Simulation summary

Compound; Space group; System; Method; Remark; Formation energy [eV per atom]; experiment
MoO3; P4/nmm; -; GGA-PBEsol; -; -1.98; MoO3 (molybdite, Pnma): formation enthalpy = -745.2 kJ/mol (298 K)
WMoTe4; Cm; sheet, 1 layer; BLYP; doubtful: it includes the strain energy of another functional's geometry; 0.01; -